Computed values

Q: What does GGA-PBEsol give for a neutral C vacancy (site 1 of 2) in TaNbC2 in R3m (28-atom cell)?
A: The near-Fermi-level density of states (DOS, window half-width ≈ 0.4 eV) is 0.259 states/eV per atom.

Task: estimate the HSE06+D3(BJ) result for trigonal Ga8TaTe7 in P-3m1, trigonal (far configuration).
Answer: near-Fermi-level density of states (DOS, window half-width ≈ 0.4 eV) 0.180 states/eV per atom

Task: estimate the SCAN+rVV10 result for a cadmium atom occupying a gallium lattice site (CdGa) (site 1 of 3) in trigonal Au4Ga3Sn3 in P3m1, trigonal (x_Cd = 16.7%).
Answer: near-Fermi-level density of states (DOS, window half-width ≈ 0.4 eV) 0.327 states/eV per atom

Q: What does optB86b-vdW give for Hf substituting for V in VIr3 in Pm-3m (1 in 8)?
A: The near-Fermi-level density of states (DOS, window half-width ≈ 0.4 eV) is 0.632 states/eV per atom.